formula & space group & theory & result \\
\hline
Na2BaInF8 & P2/m & r2SCAN shifted to the HSE06 gap & n(0) 1.44; electronic part of the relative permittivity (ε_el) 2.07; refractive index at 589 nm 1.46; optical birefringence (λ → ∞) 0.128; birefringence at a wavelength of 589 nm 0.150; Abbe value 27 \\
nickel germanide NiGe & P4/nmm & r2SCAN & density of states at the Fermi level 0.29 per eV per atom \\
RbTlSiSe2S & C2/m & r2SCAN+rVV10 & first-neighbor distance r(Si–S) 2.19 Å; first-neighbor distance r(Si–Se) 2.22 Å; first-neighbor distance r(Tl–Se) 3.03 Å; first-neighbor distance r(Rb–Se) 3.45 Å \\
Sr6Ca2MnFe7O24 & Cmm2 & HSE06 & magnitude of the largest Fe magnetic moment within atomic spheres 3.60 μ_B; magnitude of the largest Mn magnetic moment within atomic spheres 2.85 μ_B \\